{"formula": "BaIBr", "sg": "Pnma", "xc": "r2SCAN+rVV10", "electron density-of-states effective mass [m_e]": 0.53, "effective DOS Nc (T = 300 K) [cm^-3]": 9.8e+18, "energy separation to the next conduction band [eV]": 0.64, "hole eff. mass [m_e]": 1.4, "m*_DOS,h [m_e]": 1.5, "effective density of states for holes at T = 300 K [cm^-3]": 4.5e+19}
{"formula": "Cs₃Y₃ZrSe₈", "sg": "R-3m", "xc": "DFT-HSE06", "calculated E_gap [eV]": 2.17}
{"formula": "Ni₇Ge₄", "sg": "P-6m2", "xc": "DFT-r2SCAN", "real part ε1 of the complex permittivity for 633 nm light": -2.3, "imaginary part of the dielectric function at 633 nm": 12}
{"formula": "RbAc(SO₄)₂", "sg": "P-1", "xc": "DFT-r2SCAN", "average partial charge on rubidium by Bader partitioning [e]": 0.90, "average partial charge on actinium by Bader partitioning [e]": 2.48, "average partial charge on sulfur by Bader partitioning [e]": 4.08, "average partial charge on oxygen by Bader partitioning [e]": -1.44}
{"formula": "HfTiZn₄", "sg": "Pmmm", "xc": "DFT-r2SCAN", "formation energy [eV atom⁻¹]": -0.24}
{"formula": "Ti₆Si₂P", "sg": "P-62m", "xc": "DFT-r2SCAN", "bulk modulus B0 [GPa]": 155}
{"formula": "TiFe6Al5", "sg": "C2/m", "xc": "DFT-r2SCAN", "plasma frequency ωp [eV]": 1.85, "rms band velocity at the Fermi level [×10⁵ m/s]": 1.68, "ρλ [×10⁻¹⁶ Ω m²]": 27.6, "lowest Drude plasma frequency [eV]": 1.61, "largest principal plasma frequency [eV]": 1.97, "ρλ product along the best axis [×10⁻¹⁶ Ω m²]": 22.4}
{"formula": "Li₃CrPu₃S₈", "sg": "R-3m", "xc": "DFT-r2SCAN", "formation energy [eV atom⁻¹]": -1.69}
{"formula": "Rb2AlBS4", "sg": "Fddd", "xc": "r2SCAN+rVV10", "electron occupation of the 4p subshell per rubidium atom": 6.0, "normalized first moment of the occupied Rb 4p projected density of states about the VBM [eV]": -10.64, "electron occupation of the 3p subshell per aluminum atom": 1.7, "electron occupation of the 2p subshell per boron atom": 2.3, "electron occupation of the 3p subshell per sulfur atom": 4.8, "normalized first moment of the occupied S 3p projected density of states about the VBM [eV]": -2.23}
{"formula": "Na₃TiP₃O₉N", "sg": "P1", "xc": "DFT-HSE06", "max abs(m) in Ti atomic spheres [μB]": 0.72}
{"formula": "Chevrel-type NpMo₆Se₈", "xc": "DFT-r2SCAN", "density of states at the Fermi energy including spin-orbit interaction [per eV per atom]": 0.51}
{"formula": "Sr₂Ga₂Si", "sg": "C2/m", "xc": "DFT-r2SCAN", "interband ε2 at 0.5 eV": 29, "interband ε2 at 0.75 eV": 19, "interband ε2 at 1 eV": 13, "interband ε2 at 1.25 eV": 14, "interband ε2 at 1.5 eV": 15, "interband ε2 at 2 eV": 16}